Within BLYP, a (11-20) slab of hexagonal intermetallic Mg2Pd3Sn3 (#193) (7.9 Å thick film) is found to have a work function of 4.1 eV.
A (11-20) slab of rhombohedral HfZr2N (hafnium zirconium nitride) (#166) (4.8 Å thick film) was studied in DFT (LDA), where its work function equals 2.9 eV.
Within DFT-HSE06, the (010) surface of ZrPt4Pd (Cmcm) (5.9 Å film) is found to have a work function of 4.6 eV.
Within vdW-DF3-opt2, the (101) surface of La3Zn2 (I4/mmm) (11.0 Å film) is found to have a work function of 3.5 eV.
Within DFT-HSE06, a (110) slab of tetragonal intermetallic Hf3TaRh2 (#123) (4.6 Å thick film) is found to have a work function of 4.0 eV.
A (10-11) slab of rhombohedral intermetallic Ru6Pt (#166) (9.3 Å thick film) was studied in DFT-PBEsol, where its work function equals 4.8 eV.
Within HSE12s, a (10-10) slab of rhombohedral V3Mo3Si2 (vanadium molybdenum silicide) (#155) (9.7 Å thick film) is found to have a work function of 4.1 eV.
A (11-20) slab of rhombohedral LaCrAs2 (lanthanum chromium arsenide) (#166) (8.0 Å thick film) was studied in WC, where its work function equals 3.5 eV.